First-principles data

According to r2SCAN+D4, Br2Sb in C2/m, No. 12 has a frequency of ¹²¹Sb's highest NQR line of 164.6 MHz.